Relaxed structures from a DFT study of an O vacancy near the interface of HfO2 on Ge(001)

They can include metastable forms and reference structures, such as a clean host or a free molecule. Learned potentials proposed many of the starting structures, and made any amorphous part.

A periodic cell (Ge88H4Hf37O85, charge -1, net moment 1 μB), relaxed in r2SCAN:
214
Lattice="11.3521 0 0 0 11.3521 0 -0.0988 -0.4446 27.7928" pbc="T T T"
Ge 11.177 3.123 0.162
Ge 2.73 0.135 0.416
Ge 11.013 8.911 0.415
Ge 8.177 5.555 0.543
Ge 5.865 8 0.488
Ge 8.733 0.176 0.687
Ge 5.115 3.32 0.711
Ge 3.262 5.055 0.731
Ge 9.82 7.099 1.671
Ge 7.075 9.892 1.686
Ge 1.309 10.048 1.848
Ge 4.179 1.421 1.904
Ge 10.171 1.687 1.944
Ge 1.323 4.068 1.87
Ge 4.193 6.969 1.957
Ge 6.941 4.171 2.082
Ge 11.316 5.684 3.144
Ge 2.739 8.525 3.212
Ge 8.466 8.499 3.222
Ge 5.642 11.287 3.19
Ge 11.323 0.041 3.382
Ge 2.738 2.744 3.388
Ge 8.502 2.798 3.359
Ge 5.631 5.683 3.477
Ge 1.342 7.072 4.647
Ge 7.058 1.325 4.687
Ge 9.899 4.315 4.696
Ge 4.206 9.911 4.665
Ge 9.879 9.904 4.698
Ge 4.178 4.187 4.769
Ge 7.082 7.132 4.768
Ge 1.384 1.376 4.856
Ge 8.459 -0.057 6.133
Ge 5.647 2.76 6.121
Ge 2.756 5.652 6.106
Ge 5.616 8.515 6.145
Ge 11.302 8.471 6.104
Ge 2.828 -0.059 6.187
Ge 11.29 2.854 6.16
Ge 8.491 5.694 6.166
Ge 7.061 4.206 7.532
Ge 4.182 7.053 7.534
Ge 4.259 1.37 7.593
Ge 9.867 1.386 7.552
Ge 1.385 4.25 7.58
Ge 9.918 7.08 7.597
Ge 1.371 9.855 7.551
Ge 7.061 9.903 7.581
Ge 11.299 -0.065 8.947
Ge 5.606 5.612 8.935
Ge 5.665 -0.053 9.016
Ge 2.821 2.809 8.977
Ge 8.477 2.817 8.986
Ge -0.031 5.642 9.01
Ge 2.762 8.433 8.988
Ge 8.499 8.507 9.008
Ge 1.379 1.35 10.329
Ge 7.044 7.034 10.322
Ge 7.089 1.382 10.415
Ge 4.215 4.229 10.441
Ge 9.94 4.193 10.422
Ge 4.204 9.85 10.366
Ge 1.342 7.055 10.472
Ge 9.927 9.91 10.481
Ge 2.777 -0.067 11.74
Ge 8.5 5.68 11.742
Ge 0.009 2.703 11.818
Ge 5.658 2.774 11.825
Ge 5.603 8.396 11.752
Ge 8.552 0.045 11.883
Ge 2.715 5.587 11.875
Ge -0.024 8.483 11.966
Ge 7.264 4.099 13.139
Ge 7.031 9.914 13.07
Ge 4.138 1.367 13.168
Ge 4.176 6.981 13.232
Ge 1.306 4.154 13.317
Ge 9.874 7.005 13.34
Ge 1.467 9.936 13.334
Ge 10.025 1.357 13.424
Ge 5.866 5.631 14.311
Ge 5.48 -0.185 14.438
Ge 10.791 5.108 14.548
Ge 8.166 8.353 14.536
Ge 9.101 3.297 14.62
Ge 3.164 8.729 14.629
Ge 2.607 2.545 14.688
O 6.748 7.205 14.716
Ge 0.248 0.078 14.904
O 4.379 9.975 15.247
O 1.466 1.335 15.534
H 6.294 0.485 15.565
O 5.818 5.181 16.027
H 11.24 5.379 15.971
O 3.53 2.823 16.131
O 2.573 8.43 16.231
O 8.696 2.995 16.325
O 7.987 8.78 16.254
O 10.881 10.761 16.333
O 2.98 5.6 16.375
O 8.448 5.896 16.7
Hf 6.567 7.08 16.866
O -0.001 7.887 17.042
O 4.929 8.004 17.227
O 4.298 0.496 17.325
Hf 1.823 6.877 17.445
O 8.076 0.477 17.499
O 5.776 2.986 17.515
Hf 7.489 4.145 17.51
O 2.063 10.617 17.543
Hf 3.972 4.372 17.561
Hf 3.999 9.759 17.58
Hf 2.404 1.285 17.702
Hf 6.183 1.046 17.925
O 0.25 5.622 17.949
Hf 0.238 9.688 18.047
O 2.183 3.305 18.118
Hf 8.165 9.788 18.144
Hf 9.819 6.684 18.229
O 6.099 10.231 18.157
O 5.846 5.571 18.38
Hf 9.726 1.527 18.538
O 7.598 7.673 18.531
O 0.487 1.173 18.575
O 9.854 10.864 18.835
O 2.798 5.654 18.915
O 1.876 8.31 18.906
O 9.852 8.584 18.875
O 8.045 2.698 19.017
O 10.466 3.448 19.004
O 8.337 5.224 19.002
Hf 0.905 4.253 19.321
O 3.955 9.861 19.596
O 2.875 1.093 19.733
O 5.761 0.919 19.83
O 4.232 3.736 19.85
Hf 6.781 6.404 19.945
O 7.752 10.121 20.111
O 0.569 10.18 20.079
O 10.251 6.087 20.222
Hf 9.083 3.991 20.514
O 5.946 8.12 20.506
O 10.093 1.341 20.615
Hf 5.765 10.198 20.593
Hf 1.001 0.827 20.661
Hf 4.439 2.046 20.849
O 1.261 2.843 20.845
Hf 2.416 9.069 20.775
Hf 3.404 5.399 20.878
Hf 9.591 10.34 20.949
O 1.262 5.412 21.048
O 3.343 7.324 21.349
O 7.851 5.403 21.358
O 5.371 5.757 21.489
O 9.554 8.536 21.918
O 10.477 3.859 21.976
Hf 11.029 6.697 21.978
O 2.025 10.813 21.991
O 8.1 2.986 22.121
O 4.172 9.506 22.053
O 5.467 0.286 22.196
O 0.909 8.309 22.199
O 8.377 0.086 22.286
O 10.902 -0.159 22.382
O 3.247 1.723 22.437
O 5.368 3.117 22.408
Hf 5.181 7.735 22.418
O 3.058 4.359 22.575
Hf 1.046 3.799 22.684
O 6.762 9.205 22.691
Hf 9.728 1.791 22.776
Hf 6.768 4.473 22.775
Hf 3.686 -0.154 23.266
O 9.585 6.403 23.39
O 6.805 6.687 23.389
O 0.395 2 23.458
Hf 0.593 9.884 23.505
O 0.671 5.639 23.558
Hf 8.403 8.17 23.646
Hf 6.874 -0.172 23.717
Hf 3.957 3.147 23.941
O 4.613 7.445 24.331
O 2.413 9.972 24.384
O 8.987 0.909 24.538
O 10.319 9.072 24.47
O 9.629 3.294 24.576
O 5.028 10.374 24.587
O 6.51 1.679 24.677
O 7.451 4.469 24.703
O 4.998 4.699 24.672
O 3.237 1.335 24.845
O 1.955 3.607 24.761
O 7.931 9.818 24.892
Hf 9.432 5.322 25.098
O 0.168 -0.06 25.157
Hf 6.119 6.298 25.31
Hf 1.358 1.621 25.373
Hf 1.518 5.722 25.457
O 8.162 6.936 25.479
Hf 3.714 8.88 25.544
Hf 8.071 2.474 25.584
O 2.174 7.553 25.605
Hf 9.637 10.649 25.605
O 11.067 5.646 26.198
O 5.266 7.808 26.616
O 8.408 0.655 26.949
O 8.566 4.138 26.936
O 2.728 5.056 26.912
H 0.149 8.075 26.859
H 5.514 2.528 27.079
O 1.819 0.897 27.215
O 3.509 9.844 27.292
O 6.683 6.071 27.615
O 9.79 9.859 27.592

A periodic cell (Ge88H4Hf37O85, charge +2), relaxed in r2SCAN:
214
Lattice="11.3521 0 0 0 11.3521 0 -0.0988 -0.4446 27.7928" pbc="T T T"
Ge 0.24 2.707 0.139
Ge 11.028 8.886 0.374
Ge 2.65 0.178 0.485
Ge 8.182 5.549 0.522
Ge 5.886 7.986 0.494
Ge 8.737 0.129 0.667
Ge 5.144 3.309 0.675
Ge 3.309 5.049 0.687
Ge 9.827 7.094 1.64
Ge 7.089 9.87 1.679
Ge 4.19 1.441 1.893
Ge 1.396 4.077 1.875
Ge 4.215 6.95 1.945
Ge 1.286 10.007 1.86
Ge 10.183 1.584 1.955
Ge 6.954 4.161 2.061
Ge 11.309 5.663 3.109
Ge 2.76 8.504 3.196
Ge 8.481 8.481 3.212
Ge 5.648 11.27 3.163
Ge 8.53 2.793 3.325
Ge -0.012 0.001 3.419
Ge 2.769 2.746 3.407
Ge 5.643 5.66 3.47
Ge 7.079 1.31 4.643
Ge 1.355 7.045 4.607
Ge 4.221 9.897 4.642
Ge 9.919 4.294 4.675
Ge 7.097 7.113 4.746
Ge 9.879 9.874 4.698
Ge 1.408 1.363 4.848
Ge 4.202 4.183 4.776
Ge 8.463 -0.068 6.126
Ge 5.677 2.744 6.111
Ge 2.763 5.645 6.104
Ge 11.316 8.441 6.091
Ge 5.63 8.502 6.135
Ge 2.853 -0.078 6.185
Ge 11.305 2.841 6.157
Ge 8.507 5.673 6.155
Ge 9.877 1.374 7.527
Ge 7.078 4.195 7.513
Ge 4.195 7.048 7.514
Ge 1.385 9.835 7.525
Ge 4.28 1.359 7.571
Ge 1.393 4.24 7.563
Ge 9.929 7.063 7.574
Ge 7.068 9.89 7.56
Ge 11.309 -0.082 8.943
Ge 5.619 5.605 8.938
Ge 5.68 -0.058 9.018
Ge 2.834 2.798 8.973
Ge 8.493 2.806 8.989
Ge -0.021 5.634 9.015
Ge 2.776 8.427 8.996
Ge 8.507 8.494 9.006
Ge 1.388 1.34 10.306
Ge 7.061 7.02 10.31
Ge 4.223 9.847 10.348
Ge 7.109 1.37 10.4
Ge 4.227 4.218 10.423
Ge 9.951 4.183 10.407
Ge 1.357 7.043 10.458
Ge 9.938 9.892 10.463
Ge 2.784 -0.069 11.759
Ge 0.024 2.695 11.832
Ge 5.666 2.763 11.827
Ge 8.509 5.671 11.77
Ge 5.621 8.398 11.766
Ge 8.563 0.028 11.893
Ge 2.731 5.577 11.889
Ge -0.012 8.47 11.974
Ge 7.265 4.08 13.128
Ge 7.035 9.915 13.075
Ge 4.152 1.368 13.162
Ge 4.184 6.993 13.215
Ge 1.312 4.154 13.316
Ge 9.893 6.999 13.348
Ge 1.463 9.933 13.317
Ge 10.025 1.358 13.407
Ge 5.873 5.632 14.327
Ge 5.488 -0.177 14.458
Ge 9.103 3.305 14.642
Ge 10.812 5.114 14.586
Ge 8.175 8.352 14.555
Ge 2.616 2.546 14.709
O 6.779 7.184 14.706
Ge 3.169 8.733 14.654
Ge 0.262 0.084 14.931
O 4.37 9.991 15.23
O 1.482 1.331 15.529
H 6.312 0.479 15.578
O 5.822 5.173 16.023
H 11.267 5.364 16.014
O 3.563 2.841 16.114
O 2.56 8.433 16.233
O 8.69 2.981 16.323
O 7.995 8.779 16.258
O 10.884 10.754 16.33
O 2.987 5.609 16.378
O 8.457 5.886 16.698
Hf 6.574 7.076 16.88
O -0.008 7.885 17.054
O 4.944 8.034 17.171
O 4.307 0.503 17.338
O 8.077 0.477 17.508
O 5.773 2.993 17.525
Hf 7.487 4.14 17.523
Hf 1.818 6.871 17.455
O 2.068 10.614 17.548
Hf 3.974 4.377 17.571
Hf 4.014 9.772 17.605
Hf 2.41 1.272 17.757
O 0.247 5.613 17.942
Hf 6.192 1.058 17.959
O 2.187 3.301 18.104
Hf 0.243 9.68 18.068
Hf 9.817 6.685 18.239
Hf 8.165 9.79 18.159
O 6.101 10.239 18.173
O 5.84 5.585 18.374
O 7.597 7.673 18.536
O 0.488 1.169 18.593
Hf 9.727 1.522 18.552
O 9.859 10.859 18.837
O 2.792 5.65 18.919
O 1.875 8.311 18.91
O 9.853 8.581 18.902
O 8.036 2.693 19.016
O 10.459 3.446 19.005
O 8.323 5.227 19.009
Hf 0.905 4.242 19.317
O 3.961 9.857 19.609
O 2.875 1.084 19.764
O 5.761 0.922 19.858
O 4.232 3.731 19.861
Hf 6.774 6.402 19.96
O 7.754 10.12 20.121
O 0.568 10.178 20.091
O 10.246 6.075 20.219
Hf 9.078 3.998 20.517
O 5.947 8.119 20.519
O 10.088 1.34 20.624
Hf 5.77 10.198 20.614
Hf 0.984 0.825 20.694
O 1.27 2.843 20.844
Hf 2.416 9.068 20.781
Hf 4.438 2.048 20.874
Hf 3.404 5.399 20.881
Hf 9.595 10.317 20.95
O 1.258 5.405 21.051
O 7.844 5.399 21.371
O 3.341 7.324 21.355
O 5.368 5.754 21.5
O 9.551 8.517 21.923
O 10.47 3.869 21.975
Hf 11.008 6.704 21.973
O 2.021 10.816 22.001
O 8.095 2.981 22.132
O 4.17 9.507 22.063
O 5.464 0.282 22.216
O 0.905 8.303 22.187
O 8.373 0.081 22.295
O 10.894 -0.175 22.383
O 5.367 3.115 22.434
Hf 5.172 7.732 22.428
O 3.258 1.72 22.483
O 3.063 4.362 22.583
Hf 1.04 3.833 22.662
O 6.755 9.2 22.702
Hf 9.696 1.778 22.758
Hf 6.767 4.472 22.799
Hf 3.685 -0.169 23.278
O 0.408 1.98 23.4
O 9.572 6.395 23.392
O 6.798 6.68 23.405
Hf 0.593 9.861 23.493
O 0.667 5.668 23.561
Hf 6.868 -0.175 23.73
Hf 8.395 8.162 23.652
Hf 3.95 3.153 23.952
O 4.608 7.456 24.351
O 2.414 9.925 24.358
O 9.006 0.906 24.544
O 10.32 9.057 24.47
O 9.668 3.286 24.586
O 5.02 10.382 24.609
O 6.527 1.672 24.701
O 1.914 3.621 24.73
O 7.472 4.455 24.736
O 5.013 4.701 24.666
O 3.164 1.323 24.903
O 7.928 9.81 24.901
Hf 9.446 5.321 25.096
O 0.185 -0.07 25.163
Hf 1.28 1.666 25.245
Hf 6.112 6.308 25.317
Hf 1.509 5.737 25.453
O 8.162 6.927 25.492
Hf 8.098 2.474 25.589
Hf 3.703 8.894 25.558
Hf 9.638 10.633 25.589
O 2.176 7.555 25.673
O 11.071 5.662 26.215
O 5.253 7.836 26.648
H 0.208 8.076 26.832
O 2.749 4.999 26.869
O 8.431 0.638 26.961
H 5.531 2.491 27.049
O 8.638 4.088 26.986
O 3.379 10.005 27.215
O 1.556 1.035 27.414
O 6.68 6.056 27.607
O 9.803 9.83 27.58

A periodic cell (Ge88H4Hf37O85, charge -2), relaxed in r2SCAN:
214
Lattice="11.3521 0 0 0 11.3521 0 -0.0988 -0.4446 27.7928" pbc="T T T"
Ge 0.3 2.748 0.147
Ge 11.063 8.956 0.382
Ge 2.697 0.209 0.503
Ge 8.209 5.607 0.527
Ge 5.923 8.033 0.483
Ge 8.78 0.202 0.672
Ge 5.2 3.37 0.665
Ge 3.371 5.101 0.665
Ge 9.868 7.162 1.636
Ge 7.14 9.921 1.678
Ge 4.249 1.492 1.886
Ge 1.469 4.13 1.86
Ge 4.258 6.997 1.948
Ge 1.328 10.052 1.885
Ge 10.237 1.647 1.969
Ge 7.001 4.21 2.075
Ge -0.012 5.693 3.079
Ge 5.687 -0.046 3.156
Ge 2.793 8.537 3.211
Ge 8.515 8.52 3.217
Ge 8.582 2.846 3.342
Ge 0.024 0.048 3.435
Ge 2.808 2.779 3.403
Ge 5.678 5.703 3.482
Ge 1.383 7.066 4.615
Ge 7.125 1.345 4.655
Ge 9.985 4.351 4.694
Ge 4.264 9.938 4.652
Ge 9.909 9.911 4.721
Ge 4.235 4.213 4.793
Ge 7.137 7.154 4.771
Ge 1.447 1.407 4.874
Ge 8.483 -0.046 6.142
Ge 5.702 2.759 6.114
Ge 2.779 5.658 6.111
Ge -0.021 8.449 6.093
Ge 5.647 8.52 6.136
Ge 2.869 -0.062 6.183
Ge 11.326 2.858 6.168
Ge 8.528 5.689 6.151
Ge 7.107 4.207 7.535
Ge 4.216 7.06 7.535
Ge 1.402 9.848 7.54
Ge 4.298 1.37 7.591
Ge 9.905 1.393 7.563
Ge 1.414 4.253 7.598
Ge 9.937 7.074 7.602
Ge 7.084 9.901 7.59
Ge 11.297 -0.107 8.935
Ge 5.608 5.578 8.924
Ge 5.679 -0.064 9.026
Ge 2.835 2.787 8.973
Ge 8.493 2.799 8.993
Ge -0.027 5.627 9.024
Ge 2.769 8.415 8.98
Ge 8.5 8.478 9.015
Ge 1.374 1.328 10.318
Ge 7.048 6.99 10.336
Ge 7.102 1.369 10.434
Ge 9.94 4.179 10.448
Ge 4.206 9.834 10.366
Ge 4.234 4.204 10.455
Ge 1.349 7.043 10.478
Ge 9.939 9.885 10.492
Ge 2.753 -0.104 11.729
Ge 5.579 8.347 11.739
Ge -0.01 2.663 11.825
Ge 8.48 5.623 11.794
Ge 8.536 -0.004 11.884
Ge 5.658 2.739 11.854
Ge 2.69 5.537 11.855
Ge 11.302 8.429 11.975
Ge 7.009 9.862 13.064
Ge 4.121 1.318 13.17
Ge 7.263 4.027 13.234
Ge 4.141 6.935 13.217
Ge 1.293 4.121 13.324
Ge 1.448 9.896 13.324
Ge 9.995 1.319 13.436
Ge 9.871 6.96 13.384
Ge 5.814 5.581 14.323
Ge 5.438 11.09 14.427
Ge 8.126 8.301 14.542
Ge 10.783 5.052 14.566
Ge 3.121 8.673 14.619
Ge 2.58 2.492 14.674
O 6.695 7.163 14.747
Ge 9.123 3.223 14.755
Ge 0.216 0.033 14.883
O 4.356 9.895 15.269
O 1.433 1.29 15.547
H 6.25 0.41 15.562
H 11.263 5.359 15.971
O 3.482 2.791 16.142
O 5.732 5.168 16.06
O 2.523 8.41 16.238
O 7.935 8.748 16.269
O 10.839 10.737 16.326
O 2.921 5.581 16.373
O 8.831 2.916 16.527
O 8.392 5.847 16.719
Hf 6.516 7.054 16.88
O 11.289 7.875 17.064
O 4.233 0.447 17.286
O 4.867 7.948 17.288
Hf 1.777 6.862 17.448
O 7.994 0.464 17.477
O 5.772 2.956 17.497
Hf 7.483 4.12 17.545
Hf 3.947 4.37 17.535
Hf 3.923 9.712 17.56
O 2.005 10.606 17.556
Hf 2.357 1.283 17.657
Hf 6.096 1.003 17.876
O 0.208 5.629 17.997
Hf 0.18 9.692 18.029
O 2.159 3.3 18.117
Hf 8.118 9.787 18.133
O 6.047 10.193 18.178
Hf 9.775 6.702 18.25
O 5.825 5.539 18.413
Hf 9.663 1.568 18.455
O 7.58 7.649 18.54
O 0.444 1.198 18.551
O 9.802 10.902 18.792
O 2.778 5.653 18.906
O 1.846 8.307 18.902
O 9.806 8.613 18.899
O 10.438 3.455 19.032
O 8.311 5.215 19.03
O 8.021 2.695 19.085
Hf 0.885 4.233 19.318
O 3.91 9.865 19.583
O 2.842 1.104 19.713
O 5.707 0.918 19.794
O 4.208 3.739 19.845
Hf 6.759 6.391 19.962
O 7.726 10.137 20.109
O 0.5 10.182 20.071
O 10.196 6.138 20.24
Hf 9.047 3.978 20.532
O 5.932 8.12 20.511
Hf 0.958 0.836 20.611
O 10.076 1.338 20.602
Hf 5.729 10.197 20.553
Hf 4.404 2.047 20.826
Hf 2.389 9.074 20.756
O 1.248 2.843 20.862
Hf 3.385 5.414 20.859
Hf 9.58 10.361 20.91
O 1.232 5.417 21.04
O 3.322 7.336 21.344
O 7.813 5.383 21.384
O 5.342 5.764 21.507
O 9.548 8.56 21.919
O 10.457 3.859 21.976
Hf 10.993 6.734 21.973
O 4.161 9.516 22.037
O 2.008 10.832 21.953
O 5.456 0.289 22.172
O 8.084 2.981 22.166
O 0.897 8.323 22.183
O 8.368 0.098 22.292
O 10.889 -0.141 22.373
O 5.353 3.112 22.397
Hf 5.166 7.744 22.421
O 3.249 1.727 22.459
O 3.043 4.364 22.553
Hf 9.716 1.789 22.741
Hf 1.023 3.845 22.672
O 6.75 9.204 22.709
Hf 6.738 4.471 22.821
Hf 3.674 -0.157 23.239
O 0.392 2.017 23.449
O 9.571 6.425 23.395
O 6.796 6.7 23.395
Hf 0.587 9.895 23.474
O 0.669 5.685 23.555
Hf 8.392 8.198 23.646
Hf 6.858 -0.152 23.697
Hf 3.939 3.162 23.918
O 4.601 7.468 24.34
O 2.418 9.943 24.322
O 9.066 0.957 24.54
O 10.321 9.092 24.459
O 9.674 3.353 24.595
O 5.033 4.716 24.582
O 5.015 10.408 24.578
O 6.569 1.689 24.676
O 1.936 3.645 24.727
O 7.467 4.495 24.755
O 3.179 1.344 24.88
O 7.937 9.866 24.886
Hf 9.447 5.356 25.118
O 0.214 -0.058 25.155
Hf 1.296 1.682 25.279
Hf 6.121 6.33 25.313
Hf 1.526 5.765 25.45
O 8.154 6.981 25.476
Hf 3.708 8.923 25.549
Hf 8.129 2.501 25.596
O 2.177 7.591 25.636
Hf 9.654 10.675 25.585
O 11.089 5.704 26.208
O 5.267 7.871 26.628
O 2.811 5.072 26.836
H 0.261 8.162 26.842
O 8.46 0.709 26.946
H 5.6 2.571 27.033
O 8.666 4.146 26.974
O 3.384 10.038 27.184
O 1.601 1.045 27.398
O 6.696 6.086 27.571
O 9.845 9.911 27.558

A periodic cell (Ge88H4Hf37O85, charge -1, net moment 1 μB), relaxed in r2SCAN:
214
Lattice="11.3521 0 0 0 11.3521 0 -0.0988 -0.4446 27.7928" pbc="T T T"
Ge 0.271 2.732 0.151
Ge 11.043 8.926 0.388
Ge 2.674 0.194 0.501
Ge 8.193 5.582 0.528
Ge 5.901 8.012 0.489
Ge 8.758 0.17 0.67
Ge 5.167 3.345 0.676
Ge 3.335 5.081 0.685
Ge 9.845 7.131 1.647
Ge 7.113 9.897 1.683
Ge 4.22 1.468 1.896
Ge 1.432 4.106 1.877
Ge 1.308 10.031 1.881
Ge 10.208 1.618 1.966
Ge 4.237 6.976 1.953
Ge 6.976 4.187 2.071
Ge 11.323 5.68 3.103
Ge 2.777 8.521 3.213
Ge 8.496 8.503 3.221
Ge 5.666 11.29 3.165
Ge 8.555 2.823 3.34
Ge 0.006 0.027 3.433
Ge 2.786 2.763 3.412
Ge 5.662 5.683 3.482
Ge 1.369 7.055 4.623
Ge 7.101 1.328 4.659
Ge 9.952 4.325 4.696
Ge 4.242 9.919 4.658
Ge 9.894 9.894 4.721
Ge 4.219 4.198 4.793
Ge 7.116 7.135 4.77
Ge 1.426 1.387 4.873
Ge 8.472 -0.057 6.139
Ge 5.688 2.752 6.117
Ge 2.773 5.649 6.112
Ge 11.323 8.445 6.097
Ge 5.638 8.511 6.14
Ge 2.858 -0.069 6.188
Ge 11.315 2.849 6.168
Ge 8.515 5.683 6.157
Ge 7.091 4.201 7.534
Ge 4.203 7.054 7.536
Ge 1.392 9.842 7.544
Ge 4.288 1.363 7.592
Ge 9.89 1.384 7.557
Ge 1.405 4.246 7.592
Ge 9.932 7.068 7.6
Ge 7.075 9.896 7.587
Ge 11.301 -0.095 8.938
Ge 5.611 5.589 8.928
Ge 5.677 -0.065 9.024
Ge 2.836 2.792 8.975
Ge 8.491 2.802 8.99
Ge -0.024 5.629 9.018
Ge 2.77 8.419 8.986
Ge 8.504 8.486 9.012
Ge 1.38 1.332 10.319
Ge 7.05 7.006 10.329
Ge 7.1 1.371 10.425
Ge 4.231 4.212 10.449
Ge 9.944 4.181 10.435
Ge 4.209 9.838 10.367
Ge 1.35 7.045 10.476
Ge 9.937 9.892 10.486
Ge 2.769 -0.088 11.734
Ge 5.595 8.367 11.746
Ge 0.004 2.678 11.819
Ge 5.664 2.752 11.84
Ge 8.495 5.647 11.769
Ge 8.548 0.017 11.882
Ge 2.707 5.558 11.864
Ge -0.033 8.451 11.971
Ge 7.023 9.885 13.066
Ge 4.133 1.34 13.168
Ge 7.268 4.061 13.189
Ge 4.16 6.955 13.225
Ge 1.302 4.134 13.317
Ge 1.46 9.914 13.327
Ge 10.013 1.335 13.427
Ge 9.875 6.98 13.364
Ge 5.843 5.606 14.317
Ge 5.461 -0.226 14.432
Ge 8.148 8.325 14.54
Ge 10.793 5.077 14.557
Ge 3.143 8.701 14.623
Ge 2.596 2.517 14.677
Ge 9.117 3.258 14.687
O 6.721 7.185 14.731
Ge 0.234 0.054 14.889
O 4.367 9.935 15.257
O 1.451 1.312 15.538
H 6.274 0.445 15.563
O 5.778 5.174 16.044
H 11.256 5.364 15.972
O 3.501 2.808 16.138
O 2.543 8.423 16.233
O 7.959 8.766 16.262
O 10.859 10.75 16.324
O 8.769 2.956 16.425
O 2.949 5.594 16.372
O 8.418 5.875 16.708
Hf 6.538 7.071 16.872
O -0.04 7.882 17.052
O 4.264 0.474 17.303
O 4.895 7.981 17.255
Hf 1.796 6.871 17.444
O 8.028 0.473 17.483
O 5.769 2.976 17.503
Hf 7.483 4.137 17.52
Hf 3.958 4.376 17.547
O 2.03 10.616 17.549
Hf 3.955 9.739 17.564
Hf 2.38 1.289 17.67
Hf 6.135 1.031 17.901
O 0.225 5.629 17.976
Hf 0.204 9.691 18.031
O 2.171 3.306 18.118
Hf 8.136 9.791 18.136
Hf 9.791 6.698 18.238
O 6.069 10.216 18.176
O 5.827 5.561 18.397
Hf 9.688 1.551 18.484
O 7.586 7.663 18.536
O 0.463 1.192 18.556
O 9.825 10.887 18.801
O 2.784 5.657 18.909
O 1.856 8.312 18.9
O 9.825 8.603 18.893
O 8.027 2.698 19.046
O 10.445 3.454 19.014
O 8.315 5.221 19.014
Hf 0.89 4.243 19.315
O 3.927 9.866 19.584
O 2.856 1.104 19.721
O 5.728 0.927 19.813
O 4.218 3.742 19.85
Hf 6.764 6.398 19.953
O 7.739 10.136 20.11
O 0.523 10.183 20.07
O 10.212 6.115 20.23
Hf 9.054 3.985 20.517
O 5.938 8.124 20.51
Hf 0.974 0.835 20.62
O 10.074 1.339 20.597
Hf 5.743 10.201 20.562
Hf 4.415 2.05 20.838
Hf 2.4 9.075 20.757
O 1.253 2.845 20.855
Hf 3.391 5.412 20.864
Hf 9.588 10.35 20.918
O 1.24 5.416 21.043
O 3.328 7.336 21.345
O 7.821 5.388 21.372
O 5.35 5.765 21.502
O 9.55 8.55 21.916
O 10.459 3.856 21.968
Hf 10.997 6.727 21.968
O 4.167 9.517 22.038
O 2.014 10.829 21.961
O 8.085 2.982 22.147
O 5.46 0.288 22.182
O 0.899 8.319 22.178
O 8.372 0.095 22.293
O 10.893 -0.143 22.369
O 5.356 3.117 22.409
Hf 5.17 7.743 22.418
O 3.253 1.726 22.464
O 3.047 4.365 22.56
Hf 9.71 1.789 22.742
Hf 1.026 3.841 22.667
O 6.754 9.203 22.706
Hf 6.748 4.474 22.808
Hf 3.678 -0.16 23.246
O 0.393 2.011 23.443
O 9.569 6.417 23.389
O 6.796 6.694 23.394
Hf 0.589 9.889 23.472
O 0.663 5.678 23.555
Hf 8.393 8.189 23.644
Hf 6.861 -0.159 23.703
Hf 3.94 3.162 23.927
O 4.606 7.47 24.34
O 2.417 9.934 24.325
O 9.057 0.944 24.543
O 10.321 9.084 24.456
O 9.665 3.338 24.586
O 5.019 4.715 24.613
O 5.016 10.402 24.585
O 6.56 1.682 24.681
O 1.93 3.64 24.729
O 7.463 4.484 24.746
O 3.172 1.338 24.885
O 7.936 9.851 24.889
Hf 9.441 5.348 25.107
O 0.209 -0.064 25.157
Hf 1.291 1.677 25.272
Hf 6.116 6.325 25.311
Hf 1.516 5.753 25.452
O 8.154 6.967 25.478
Hf 3.704 8.914 25.55
Hf 8.121 2.492 25.592
O 2.18 7.575 25.646
Hf 9.651 10.662 25.587
O 11.077 5.693 26.206
O 5.255 7.856 26.636
H 0.229 8.123 26.846
O 2.768 5.043 26.86
O 8.448 0.679 26.95
H 5.558 2.54 27.044
O 8.651 4.126 26.976
O 3.373 10.03 27.189
O 1.581 1.041 27.407
O 6.688 6.076 27.582
O 9.825 9.877 27.566
